Computed values

Task: estimate the PBEsol result for a sheet of Zr3PtSe8.
Answer: conduction band minimum below the vacuum level 5.12 eV

Task: estimate the r2SCAN+D3(BJ) result for a Sb_Sn center in 2H-SnS2 (-1.2% (0001) epitaxial strain, dopant fraction 1/9) (remark: doubtful).
Answer: net μ_spin per cell 0.482 μB and maximum spin magnetic moment on a single atom 0.078 μB

Task: estimate the PBEsol result for EuVSe4 (space group I41/amd).
Answer: maximum spin magnetic moment on a single atom 6.348 μB

Task: estimate the LDA result for a freestanding sheet of SbAs3N4 (remark: doubtful: it relaxed to a cell whose proportions differ from the given one's by over 8%).
Answer: conduction band minimum below the vacuum level 3.15 eV

Task: estimate the PBEsol result for the (110) surface of L10 NiFe (space group P4/mmm) (10.7 Å film).
Answer: workfunction 4.38 eV

Task: estimate the PBE result for a V_O^{0} center (next to 3 Ge) in SnGeO4 (space group No. 31) (24-atom supercell, elemental reference states).
Answer: formation enthalpy 4.17 eV

Task: estimate the LDA result for AuCoAs2 (space group No. 164).
Answer: DOS within ~0.2 eV of EF 0.716 states/eV per atom and mean magnitude of the group velocity on the Fermi surface 4.027 10⁵ m/s

Q: What does HSE06@PBE give for the (11-20) surface plane of PbMgSe2 (space group No. 166) (film thickness 6.1 Å)?
A: The E_vac − E_VBM is 4.76 eV.

Q: What does LDA give for L12 AlFe3?
A: The DOS within ~0.2 eV of EF is 0.475 states/eV per atom, the mean magnitude of the group velocity on the Fermi surface is 3.121 10⁵ m/s, the spin polarization ratio near the Fermi energy is -47.74 % and the maximum spin magnetic moment on a single atom is 2.350 μB.
When AlFe3 (D03, Fm-3m) is measured, the ordered moment is 1.46 μB (for Fe, 298 K, A site, neutron diffraction).

Task: estimate the r²SCAN result for ilmenite NaSbO3 (space group R-3).
Answer: theoretical Eg 3.56 eV
Measurements on NaSbO3 (R-3) find a band gap of 3.6 eV (ilmenite).

Q: What does WC give for N substituting for O (next to 3 Sn and 1 Zn) in MgZnSn4O10 (space group Amm2) (5% N)?
A: The net μ_spin per cell is 1 μB and the maximum spin magnetic moment on a single atom is 0.661 μB.

Task: estimate the PBE result for the (001) surface plane of ε-CoSi (film thickness 11.1 Å).
Answer: ⟨dNN⟩ 2.318 Å, film thickness measured between the outermost atomic centers 9.604 Å and shortest nearest-neighbor distance 2.292 Å